r²SCAN run on Si dangling bond with two Si and one O back bonds near the interface of Si(001) with a HfO2/SiO2 stack, 0.6 Å into the Si from interface 1, the upper (001) face of Si against SiO2, total charge 0, reaction: Si• + H2 → Si-H + H (remark: one path at one site in one model; the same calculation in HSE06 missed its lab check) finished: asymptotic reaction energy (separated reactants to separated products) = 1.12 eV
RPBE run on Si dangling bond (backed by two Si and one O) near the interface of SiO2 on Si(001) under 1.5% biaxial tension, 0.7 Å into the Si from interface 2, total charge 0, reaction: Si• + H2 → Si-H + H (remark: one path at one site in one model; the same calculation in HSE06 missed its lab check) finished: asymptotic reaction energy (separated reactants to separated products) = 1.41 eV
RPBE run on a Ga dangling bond (backed by three N) near the interface of SiO2 on the polar faces of Al0.25Ga0.75N, 0.6 Å into the Al0.25Ga0.75N from interface 1, the metal face, (0001), of Al0.25Ga0.75N against SiO2, total charge 0, reaction: Ga-H + HF → Ga-F + H2 (remark: one path at one site in one model; may include a change elsewhere in the stack; not checked against measurements) finished: asymptotic reaction energy (separated reactants to separated products) = -0.45 eV